DFT-PBEsol run on Sc₂Au₂O₃Se₃ (C2, #5), +0.5% uniaxial strain parallel to [100] finished: mean atomic volume = 17.6 Å^3/atom
PBE+D4 run on ordered In₀.₂₅Al₀.₇₅P₀.₂₅As₀.₇₅ (Pm, #6), -0.8% uniaxial strain parallel to [001] finished: mh* (harmonic average over directions) = 0.241 m0